Within rVV10, 1T-NbSe2 (P-3m1) (at 2 GPa) is found to have a volume strain εV of -4.150 %.